Computed values

Within vdW-DF-C09, a neutral Nb vacancy in NbWS4 [P-6m2] (24-atom cell, from the pure elements) (remark: doubtful: it includes the strain energy of another functional's geometry) is found to have an E$_{f}$ of 5.61 eV.